Simulation summary

We ran HISS on CrGeF₆ (P1̄) (with the lattice vectors of CuGeF₆) and found that its calculated bandgap energy is 4.9 eV.

When BaPd2 (P6/mmm) is calculated with r²SCAN, the N(E) within ~0.2 eV of EF is 0.230 states/eV per atom, the average band velocity magnitude at EF is 4.265 10⁵ m/s, the shear modulus (VRH average) is 21.70 GPa, the polycrystalline Young's modulus (Hill) is 58.13 GPa, the C11 is 114.3 GPa and the C12 is 70.01 GPa.